CuFe$_5$O$_9$ in P$\bar{1}$, No. 2
functional: r2SCAN+U
bulk modulus: 212 GPa

wolframite-type MgMoO4 in P2/c
functional: r2SCAN+rVV10
bulk modulus: 148 GPa

RbMg$_6$(BF$_4$)F$_{12}$ in P$\bar{1}$, No. 2
functional: r2SCAN
bulk modulus: 56 GPa

SrZr$_4$SbN$_2$ in Cmcm, No. 63
functional: r2SCAN
bulk modulus: 97 GPa

PdAu17In36 in P4/mmm
functional: r2SCAN
bulk modulus: 69 GPa

NiGeP in P21/c
functional: r2SCAN
bulk modulus: 132 GPa

FeNi$_{15}$Cu$_4$ in P4/n, No. 85
functional: r2SCAN
bulk modulus: 203 GPa

TlBO$_2$ in P$\bar{1}$, No. 2
functional: r2SCAN
bulk modulus: 16 GPa

TlAl$_7$Cr$_7$GeSb$_8$O$_{48}$ in Cmm2, No. 35
functional: r2SCAN+U
bulk modulus: 228 GPa

Hf₈CdAl₂PbN₅ in P3m1
functional: PBEsol
bulk modulus: 152 GPa

GdScO3 in Pnma
functional: r2SCAN
bulk modulus: 177 GPa

trirutile-type Bi$_2$MgO$_6$
functional: r2SCAN
bulk modulus: 142 GPa